Q: What does DD-PBE0 on HSE06 geometries give for a substitutional sulfur impurity at the oxygen site (SO) in alpha-quartz silicon(IV) oxide (charge +1, spin 1/2, about C1 symmetry, nucleus: O with 2 Si at 1.59 to 1.63 Å, 2.87 Å from the atom with the most spin)?
A: The a_iso(¹⁷O) is -7.04 MHz, the b(¹⁷O) in A∥ = a + 2b is -4.13 MHz, the quadrupolar coupling constant χ of oxygen-17 is -5.17 MHz and the net unpaired spin inside the atomic Voronoi polyhedron is 0.022 electrons.

Task: estimate the r²SCAN on HSE06 geometries result for a substitutional chromium impurity at the hafnium site (CrHf) in monoclinic hafnium(IV) oxide (charge +1, spin 1/2, about C1 symmetry, nucleus: O with 1 Cr at 1.83 Å and 2 Hf at 2.10 to 2.12 Å, 1.83 Å from the atom with the most spin) (remark: in a test radical the isotropic part was over 25% off the all-electron value).
Answer: a_iso(¹⁷O) 3.31 MHz and b(¹⁷O) in A∥ = a + 2b -5.66 MHz